Computed values

r2SCAN+rVV10 predicts that the etch step (*O)3SiF + HF(g) + NH3(g) → (*O)2SiF2 + *OH + NH3(g) (HF breaking the Si-O back bond, with NH3 as the proton's relay) on amorphous SiO2 with 4.1 OH per nm² (at a site where one Si atom starts bonded to F at 1.59, O at 1.60, O at 1.63, O at 1.63 Å, 1.45 nm² cell) (remark: this method missed its lab check on barriers; one patch of a glass that a learned potential made; one site of one small amorphous model; the reference surface relaxed to a lower form; the surface is metastable, as it has a lower form) has an E(TS) − E(adsorbed state) of 0.56 eV, a transition-state energy relative to the separated reactants of -1.19 eV and a reverse activation barrier relative to the adsorbed products of 0.65 eV.